First-principles data

When aqueous [Ti(H2PO4)(H3PO4)(OH)(H2O)3]²⁺ (octahedral, singlet, ligand bound by 2 phosphoryl O, protonated at phosphoryl O ×5; ligand, in any protonation state: phosphate) is calculated with ωB97M-V/SMD//B3LYP-D4 with no outer waters, the minimum Ti–O(phosphoryl) Wiberg bond order is 0.63, the max Ti–O(phosphoryl, ligand) WBI is 0.77, the WBI(Ti–OH) is 1.30, the smallest Wiberg bond order among the Ti–OH2 bonds is 0.31 and the maximum Ti–OH₂ Wiberg bond index is 0.42.